Computed values

| Crystal | Space group | System | Theory | Remark | net spin moment [μB per atom] |
|---|---|---|---|---|---|
| OsFe5Pt2 | Cmmm | - | r2SCAN | - | 1.9 |
| CoNiZnSn | P4mm, no. 99 | +2.4% (001) biaxial strain, out-of-plane dimension fixed | SCAN | - | 0.4 |
| CrFe2Co | I4/mmm, no. 139 | - | PBEsol | doubtful | 0.3 |
| VSn3S7Se | P3m1, no. 156 | - | PBE | - | 0.1 |
| K3Fe2F9 | P-62c, no. 190 | - | PBE+U | - | 0.7 |
| CoCu | P-6m2, no. 187 | - | vdW-DF | - | 0.8 |
| Mn3Fe3Si2 | P-6m2, no. 187 | - | LDA | - | 0.7 |
| NiBr2 | P-3m1 | started as octahedral (1T) | HSE03 | - | 0.7 |
| FeAsO4 | Cmcm, no. 63 | - | PBEsol | - | 0.8 |
| Mn3Co2IrGe6 | Cmmm | - | AM05 | - | 0.4 |
| Co5Pt2Cu | P3m1, no. 156 | - | PBE | - | 1.1 |
| CdNiCl4 | - | 2D sheet | PBE+U | - | 0.3 |
| Cr3MnSe4 | P2/m, no. 10 | uniaxial strain ∥ [100]: +2.4% | PBE | - | 0.1 |
| Sb2Fe2P3Cl3 | Pmm2, no. 25 | - | PBE | - | 0.4 |
| CdMn2ZnTe4 | Pm, no. 6 | - | PBE | - | 1.2 |
| TiSi5C5Sn | P3m1, no. 156 | - | PBE | - | 0.0 |